DFT results

crystal	space group	theory	volume [Å³/atom]
triclinic strontium hafnium zirconium oxide (Sr4HfZr3O12)	P-1	DFT-r2SCAN	13.8